## rhombohedral Sr7Hf(BO3)6 (R-3, No. 148), free holes
r2SCAN + SOC results
remark: The holes are so heavy that they may hop rather than move in bands, which the calculation assumes
maximum PF/τ at 300 K: 7.9 ×10¹⁰ W/(m K² s)
maximum PF/τ at 600 K: 8.4 ×10¹⁰ W/(m K² s)
maximum PF/τ at 900 K: 8.3 ×10¹⁰ W/(m K² s)